First-principles data

Formula, System, Theory, Remark, Diagonal component of the surface stress tensor along the 5.13 Å cell edge (tension positive) [N/m], Surface stress perpendicular to the 5.13 Å cell edge (tensile positive) [N/m], Shear surface stress along the 5.13 Å cell edge (absolute value) [N/m]
free-standing (010) slab of monoclinic (P21/c) ZrO2 with 6 cation layers, with 1 adsorbed NH3 per face in a 27 Å² surface unit cell, r2SCAN+rVV10, not checked against measurements, -0.01, 1.70, 1.11